When tetragonal Co₃Cu₅ [P4/mmm] is calculated with HSE12s, the calculated E_gap is 0.0 eV.
We ran r²SCAN on YLu2Au3 [P4/mmm] (on the lattice of YSc2Au3) and found that its calculated E_gap is 0.0 eV.
When Sr2HgSn [Fm-3m] is calculated with r²SCAN, the calculated E_gap is 0.4 eV.
When orthorhombic MgLa₃S [Pmmm] is calculated with HSE, the calculated E_gap is 0.0 eV.
We ran MVS on TiTaRe3 [Fmm2] (at 5 GPa) and found that its calculated E_gap is 0.0 eV.
We ran HSE on tetragonal Al₃Mo₂Cu [P4/mmm] (on the lattice of Ti3Mo2Cu) (remark: doubtful: the cell isn't fully relaxed) and found that its calculated E_gap is 0.0 eV.
We ran vdW-DF-cx on orthorhombic FePt₂Co [Pmmm] and found that its calculated E_gap is 0.0 eV.
We ran HSE on a two-dimensional (2D) nanosheet of TaTiS₂Se₂ and found that its calculated E_gap is 0.0 eV.
When tetragonal In₂GaBSb₄ [I-42m] is calculated with PBEsol0, the calculated E_gap is 0.9 eV.
We ran HSE on rhombohedral VTa₃C₃Si [R3m] (on the lattice of ZrTa3C3Si) and found that its calculated E_gap is 0.0 eV.
When tetragonal CsRbBrI [P4/mmm] (-3% uniaxial strain along [100], other dimensions held) is calculated with AM05, the calculated E_gap is 4.0 eV.
When Pd [Fm-3m] (+1.5% biaxial strain in the (111) plane, other dimensions held) is calculated with AM05, the calculated E_gap is 0.0 eV. Measurements on unstrained Pd (Fm-3m) find a band gap of 0 eV (a metal, no gap).
When rhombohedral TiVO₃ [R3c] is calculated with HSE, the calculated E_gap is 1.0 eV.
When Sb4GaN4As [I-4m2] is calculated with GGA-PBEsol, the calculated E_gap is 0.0 eV.
When trigonal Ca₂Al₂Te₅ [P-3m1] is calculated with rev-vdW-DF2, the calculated E_gap is 0.3 eV.
We ran GGA-PBEsol on rhombohedral Hf₃TiFe₈ [R3m] (remark: doubtful) and found that its calculated E_gap is 0.0 eV.
When HfZrSe4 [P2/m] is calculated with HSE, the calculated E_gap is 1.1 eV.
We ran HSE on Fe5Al3 [Im-3m] and found that its calculated E_gap is 0.0 eV.
When tetragonal YPt₂B₂C [I4/mmm] (-2% uniaxial strain along [001]) is calculated with HISS+SOC, the calculated E_gap is 0.0 eV. Experimentally, unstrained YPt2B2C (LuNi2B2C type, I4/mmm) has a band gap of 0 eV (a metal, no gap).
We ran GGA-PBEsol on rhombohedral PbZnSTe [R3m] (at 0.5 GPa) and found that its calculated E_gap is 0.0 eV.
When MoCrSb4 [Cm] (-1.2% biaxial strain in the (001) plane) is calculated with HSE, the calculated E_gap is 0.0 eV.
We ran HSE on Cs2PbZn2S4 [C2/m] and found that its calculated E_gap is 2.4 eV.
When U3Sb4 [I-43d] is calculated with HSE, the calculated E_gap is 0.0 eV.
We ran r²SCAN on vacancy-ordered double perovskite Rb₂SeBr₆ and found that its calculated E_gap is 2.0 eV.
When Pb4Cd2O4BrCl3 [P1] (+1.5% biaxial strain in the (010) plane) is calculated with r²SCAN+rVV10+SOC, the calculated E_gap is 2.5 eV.
When tetragonal Pd₂Co₃Pt₂Ni [I-4m2] (+0.75% biaxial strain in the (100) plane) is calculated with HSE, the calculated E_gap is 0.0 eV.
When tetragonal Rb₂NaNbO₄ [I-42m] is calculated with HSE, the calculated E_gap is 4.7 eV.
We ran HSE on rhombohedral RuAuF₆ [R-3] and found that its calculated E_gap is 0.6 eV.
We ran r²SCAN on monoclinic PtIrGeSi [Pm] (+0.75% biaxial strain in the (010) plane) and found that its calculated E_gap is 0.0 eV.
We ran LDA on monoclinic PbSn₄Se₅ [C2/m] (+2.4% biaxial strain in the (001) plane, other dimensions held) and found that its calculated E_gap is 0.0 eV.
We ran WC on monoclinic NbRu₃O₈ [C2/m] and found that its calculated E_gap is 0.0 eV.
When ZrNi2Si2 [I4/mmm] is calculated with HSE12, the calculated E_gap is 0.0 eV.